First-principles data

gas-phase dissociative electron attachment e⁻ + Si(NH2)(OMe) → Si(OMe)⁻ + NH2 by B2GP-PLYP-D3(BJ)//ωB97X-D3(BJ) (remark: not checked against measurements) => Eth (thermochemical, 0 K) 4.01 eV
the gas-phase ion-pair formation e⁻ + (SiF3)2O → SiF3OSiF2⁺ (rearranged) + F⁻ + e⁻, parent molecule: hexafluorodisiloxane by ωB97M-V//ωB97X-D3(BJ) (remark: not checked against measurements) => Eth (thermochemical, 0 K) 11.90 eV
the gas-phase ion-pair formation e⁻ + As(OEt)2 → As(OEt)⁻ + OEt⁺ (rearranged) + e⁻ by PBE0-D3(BJ)//ωB97X-D3(BJ) (remark: not checked against measurements) => Eth (thermochemical, 0 K) 8.42 eV
gas-phase ion-pair formation e⁻ + InMe(OtBu) → In(OtBu)⁺ + CH3⁻ + e⁻ by ωB97M-V//ωB97X-D3(BJ) (remark: not checked against measurements) => Eth (thermochemical, 0 K) 8.77 eV